Simulation summary

Compound & Space group & Case & experiment & Theory & Remark & Effective mass of electrons [m_0] \\
\hline
chalcopyrite zinc silicon arsenide & - & +2.4% uniaxial strain along [001] & - & r2SCAN & - & 0.32 \\
indium aluminum arsenide InAl$_{2}$As$_{3}$ & Imm2 & - & - & LDA & - & 0.08 \\
ScSb$_{5}$Te$_{9}$ & P3m1 & - & - & rVV10 & doubtful: the gap is so narrow that the bands may be inverted & 0.29 \\
strontium magnesium oxide SrMgO$_{2}$ & Cmcm & - & - & r2SCAN & - & 0.37 \\
C$_{6}$H$_{4}$BCl$_{3}$N$_{2}$Se & C2/m & at 6 GPa & - & HISS & - & 1.87 \\
C6H9N5Pd & P-1 & at 8 GPa & - & r2SCAN+D3(BJ) & doubtful & 3.82 \\
Ga$_{4}$Al$_{3}$P$_{6}$As & R3m & on the lattice of In4Al3P6As & - & PBEsol & - & 0.07 \\
rh-indium oxide & - & +2.25% shear strain between [0001] and [1-100] & unstrained In2O3 (cubic, Ia-3): electron mass 0.3 m_e & r2SCAN & doubtful: the differences between the cells may be largely numerical noise or rounding & 0.19 \\
barium strontium titanium oxide Ba$_{5}$SrTi$_{4}$O$_{14}$ & Amm2 & - & - & PBEsol & - & 0.61 \\
Cd2As3I & C2/c & +2% biaxial strain in the (010) plane & - & r2SCAN & - & 0.28 \\
C6H4FNO2 & P1 & at 2 GPa & - & HSE06+D3(BJ) & - & 1.96 \\
BaCaZnP2 & Cmc21 & - & - & PBEsol+D3 & - & 0.32 \\
strontium pyrotantalate (Sr$_{2}$Ta$_{2}$O$_{7}$) & Cmcm & - & - & PBEsol & - & 0.68 \\
SbPSe4 & P-1 & - & - & r2SCAN+D3(BJ) & - & 0.37 \\
CsGeBiBr6 & P312 & - & - & HISS & - & 0.66 \\
C$_{5}$H$_{10}$CdN$_{4}$O$_{4}$S$_{2}$ & P2$_{1}$2$_{1}$2$_{1}$ & at 2 GPa & - & HSE06+D3(BJ) & - & 3.10 \\
PbCd$_{2}$SeTe$_{2}$ & P3m1 & - & - & PBEsol & - & 0.24 \\
CaInSbSe & R3m & - & - & rMS-RPBEl & - & 0.06 \\
Pb2AlNbO6 & Fm-3m & -1.2% uniaxial strain along [110] & - & optB88-vdW & doubtful & 0.58 \\
aluminum gallium vanadium oxide AlGaV$_{2}$O$_{8}$ & P-1 & - & - & PBEsol & - & 2.34 \\
Sr$_{4}$SnGeO$_{8}$ & Cmmm & - & - & MS0 & - & 0.39 \\
beta-gallium(II) sulfide & P6$_{3}$/mmc & +2.25% shear strain between [11-20] and [1-100] & - & r2SCAN+D3(BJ) & - & 0.45 \\
C$_{5}$H$_{4}$N$_{2}$O$_{2}$ & P2$_{1}$/m & - & - & LDA & - & 3.06 \\
barium hafnium selenide Ba$_{3}$Hf$_{2}$Se$_{7}$ & I4/mmm & - & - & r2SCAN & - & 0.24 \\